Simulation summary

PBEsol on r2SCAN geometries predicts that Ir interstitial in a-InGaZnO4 (defect charge -1, E_F at mid-gap, mean over cells (lowest-energy site in each)) (remark: not checked against measurements; a learned potential made the glass; charge or spin leaves the guest in some cells) has an insertion energy relative to bulk Ir of 3.18 eV and a solution energy (atomic Ir reference) of -5.19 eV.

r2SCAN+rVV10 predicts that one N2 molecule in amorphous HfAl2O5 (at one cell's lowest site, centred 2.13 Å from the nearest atom of the undisturbed glass, closest contact N to Al 2.20 Å) (remark: not checked against measurements; a learned potential made the glass; bonds of the glass change; for the intact gas, which may also react with the glass) has an energy of solution from the gas phase (negative if energetically favourable) of 1.77 eV and a ZPE correction to the solution energy of 0.09 eV.

DFT-r2SCAN predicts that S trapped at a vacancy of Pt in PtAl2 in Fm-3m (S next to 8 Al, including the vacancy's formation, S taken from S2 gas, removed Pt referred to the pure element) (remark: not checked against measurements) has a dissolution energy neglecting zero-point vibrations of 0.65 eV and an E_sol (with ZPE) of 0.65 eV.

RPBE on r2SCAN geometries gives a substitutional Sb impurity at the Ti site in TiSi2 in Fddd (remark: not checked against measurements) a dissolution energy of Sb with elemental bulk Sb and Ti as reference states of 5.15 eV.

DFT-r2SCAN predicts that an excess Ag atom in a SiC:H dielectric with 42% H (in the 0 charge state, mean over the most stable site of each cell) (remark: not checked against measurements; the glass is a bond-switching model) has an insertion energy relative to bulk Ag of 2.19 eV and a solution energy (atomic Ag reference) of -0.69 eV.

PBEsol on r2SCAN geometries predicts that a substitutional Hf impurity at the Ni site in Ni2Si in Pnma (most stable of the symmetry-inequivalent sites, chemical-potential limits from the pure elements or the onset of spontaneous vacancies, other compounds neglected) (remark: not checked against measurements) has a Hf impurity formation energy in the Ni-rich limit, referenced to bulk Hf of 1.02 eV and a Hf impurity formation energy in the Si-rich limit, referenced to bulk Hf of 0.08 eV.

RPBE on r2SCAN geometries predicts that a substitutional Rh impurity at the Ta site in AlTa2C in P63/mmc (remark: not checked against measurements) has a dissolution energy of Rh with elemental bulk Rh and Ta as reference states of 1.48 eV.

DFT-r2SCAN predicts that the Re interstitial in Mo2N in I41/amd (remark: not checked against measurements; the host's order may not be its lowest; the perfect host can distort, which makes this less sure; the ideal crystal is unstable in this method; a lower, disordered structure isn't counted) has a heat of solution of Re from bulk rhenium of 6.58 eV.

DD-PBE0 on r2SCAN geometries gives an extra Sn atom in amorphous HfO2 (charge 0, mean over cells' lowest sites) (remark: not checked against measurements; a learned potential made the glass; the glass settled further in some cells) a solution energy (atomic Sn reference) of -0.35 eV.

PBEsol on r2SCAN geometries predicts that Pt interstitial in a-Si2N2O (defect charge -1, E_F at mid-gap, mean over cells (lowest-energy site in each)) (remark: not checked against measurements; a learned potential made the glass) has an insertion energy relative to bulk Pt of 2.45 eV and a solution energy (atomic Pt reference) of -3.96 eV.

PBEsol on r2SCAN geometries gives Ru interstitial in a-ZrSiO4 (defect charge +2, E_F at mid-gap, mean over cells (lowest-energy site in each)) (remark: not checked against measurements; a learned potential made the glass; this method may prefer other sites) an insertion energy relative to bulk Ru of 3.55 eV and a solution energy (atomic Ru reference) of -4.22 eV.

DFT-r2SCAN predicts that the Cr interstitial in ZrC in Fm-3m (remark: not checked against measurements) has a heat of solution of Cr from bulk chromium of 6.13 eV.

optB86b-vdW on r2SCAN geometries gives a substitutional Os impurity at the Nb site in NbSi2 in P6222 (remark: not checked against measurements) a dissolution energy of Os with elemental bulk Os and Nb as reference states of 1.28 eV.

HSE06 on r2SCAN geometries predicts that Ru interstitial in a-WO3 (in the 0 charge state, mean over the most stable site of each cell) (remark: not checked against measurements; a learned potential made the glass; charge or spin leaves the guest in some cells; the glass settled further in some cells) has a solution energy (atomic Ru reference) of -3.63 eV.

optB86b-vdW on r2SCAN geometries predicts that a substitutional Bi impurity at the Zr site in ZrSi2 in Cmcm (remark: not checked against measurements) has a dissolution energy of Bi with elemental bulk Bi and Zr as reference states of 5.54 eV.

DFT-r2SCAN predicts that Al on B's site in HfB2 in P6/mmm (rich limits set by the pure elements or spontaneous vacancies, ignoring other compounds) (remark: not checked against measurements; may not be converged with the cell's size) has an Al impurity formation energy in the Hf-rich limit, referenced to bulk Al of 2.27 eV and an Al impurity formation energy in the B-rich limit, referenced to bulk Al of 3.88 eV.

PBEsol on r2SCAN geometries gives an extra V atom in amorphous TaC (relaxed from the largest voids, mean over sites) (remark: not checked against measurements; a learned potential made the glass; an estimate, as the glass settled further at some sites; the glass settled further at some sites) an insertion energy relative to bulk V of -1.58 eV.

r2SCAN on r2SCAN+rVV10 geometries predicts that one CH4 molecule in GeSe2 with an amorphous structure (min.-energy site, 1 cell, d(center–nearest atom) = 1.9 Å in pristine glass, min. contact d(H···Se) = 2.99 Å) (remark: not checked against measurements; a learned potential made the glass; counted from a lower form of the glass) has an energy of solution from the gas phase (negative if energetically favourable) of 0.01 eV.

PBEsol on r2SCAN geometries gives a substitutional In impurity at the Ti site in Ti3SiC2 in P63/mmc (energetically preferred site among the inequivalent ones) (remark: not checked against measurements) a dissolution energy of In with elemental bulk In and Ti as reference states of 4.54 eV.

r2SCAN+rVV10 on r2SCAN geometries gives Ni interstitial in a-Nb2O5 (defect charge +2, E_F at mid-gap, mean over cells (lowest-energy site in each)) (remark: not checked against measurements; a learned potential made the glass) an insertion energy relative to bulk Ni of -1.58 eV and a solution energy (atomic Ni reference) of -6.42 eV.

optB86b-vdW on r2SCAN geometries predicts that the Cd interstitial in NbC in Fm-3m (remark: not checked against measurements; it pushes an atom of C off its site) has a heat of solution of Cd from bulk cadmium of 9.93 eV.

RPBE on rescaled r2SCAN geometries gives the P interstitial in TaSi2 in P6222 (most favorable position, P surrounded by 4 Si and 4 Ta atoms, with respect to P in gaseous P2) (remark: not checked against measurements) a dissolution energy neglecting zero-point vibrations of 3.36 eV and a dissolution energy with r2SCAN zero-point correction of 3.41 eV.

RPBE on r2SCAN geometries gives interstitial Ge in MoC in P-6m2 (remark: not checked against measurements; it pushes an atom of C off its site) a heat of solution of Ge from bulk germanium of 7.00 eV.

DFT-r2SCAN predicts that interstitial Sc in a-SiN:H with 20 at.% H (defect charge +1, E_F at mid-gap, mean over cells (lowest-energy site in each)) (remark: not checked against measurements; the glass is a bond-switching model; the guest binds to a flaw of the glass in some cells) has an insertion energy relative to bulk Sc of -1.83 eV and a solution energy (atomic Sc reference) of -5.84 eV.

DFT-r2SCAN gives a substitutional Ru impurity at the Ni site in NiSi2 in Fm-3m (chemical potentials bounded by the elemental phases or spontaneous vacancy formation, competing compounds not considered) (remark: not checked against measurements) a Ru impurity formation energy in the Ni-rich limit, referenced to bulk Ru of -1.41 eV and a Ru impurity formation energy in the Si-rich limit, referenced to bulk Ru of -1.75 eV.

PBEsol on r2SCAN geometries gives a substitutional Zn impurity at the C site in HfC in Fm-3m (chemical potentials bounded by the elemental phases or spontaneous vacancy formation, competing compounds not considered) (remark: not checked against measurements) a Zn impurity formation energy in the Hf-rich limit, referenced to bulk Zn of 2.37 eV and a Zn impurity formation energy in the C-rich limit, referenced to bulk Zn of 3.58 eV.

PBEsol on r2SCAN geometries predicts that an extra Co atom in amorphous Ta2O5 (charge +1, Fermi level at mid-gap, mean over cells' lowest sites) (remark: not checked against measurements; a learned potential made the glass) has an insertion energy relative to bulk Co of 0.97 eV and a solution energy (atomic Co reference) of -4.85 eV.

PBEsol on r2SCAN geometries predicts that the Os interstitial in Nb4N3 in I4/mmm (remark: not checked against measurements) has a heat of solution of Os from bulk osmium of 6.36 eV.

PBEsol on rescaled r2SCAN geometries gives the F interstitial in Nb2N in P-31m (F at its most stable position, relative to F2 gas) (remark: not checked against measurements) a dissolution energy neglecting zero-point vibrations of -0.40 eV and a dissolution energy with r2SCAN zero-point correction of -0.34 eV.

RPBE on r2SCAN geometries predicts that an extra Pt atom in amorphous TiSi (relaxed from the largest voids, mean over sites) (remark: not checked against measurements; a learned potential made the glass) has an insertion energy relative to bulk Pt of -1.22 eV.

PBEsol on r2SCAN geometries predicts that interstitial Cr in ZrB2 in P6/mmm (remark: not checked against measurements; may not be converged with the cell's size; it pushes an atom of B off its site) has a heat of solution of Cr from bulk chromium of 9.56 eV.

DFT-r2SCAN gives an extra Ir atom in amorphous SiOₓ with x = 1.75 (charge +1, Fermi level at mid-gap, mean over cells' lowest sites) (remark: not checked against measurements; the glass is a bond-switching model) an insertion energy relative to bulk Ir of 3.13 eV and a solution energy (atomic Ir reference) of -3.98 eV.